Task: estimate the DFT (r2SCAN) result for Tb(CN2)F in #63.
Answer: G 54 GPa and E-modulus 136 GPa

Task: estimate the DFT (r2SCAN) result for FeIrO4 in #109.
Answer: G 86 GPa and E-modulus 230 GPa

Q: What does r2SCAN+rVV10 give for CsPrMnTe3 in #63?
A: The G is 12 GPa and the E-modulus is 31 GPa.

Task: estimate the r2SCAN+rVV10 result for Cs3Bi7Se12 in Cm.
Answer: G 18 GPa and E-modulus 45 GPa

Q: What does DFT (r2SCAN) give for Ta2Fe3Ge in #194?
A: The G is 105 GPa and the E-modulus is 266 GPa.

Q: What does DFT (r2SCAN) give for Mg2Ge3O8 in C2/m?
A: The G is 93 GPa and the E-modulus is 235 GPa.

Task: estimate the DFT (r2SCAN) result for MnGaAl in #38.
Answer: G 66 GPa and E-modulus 160 GPa

Task: estimate the DFT (r2SCAN) result for IrIn5 in I4/mcm.
Answer: G 28 GPa and E-modulus 75 GPa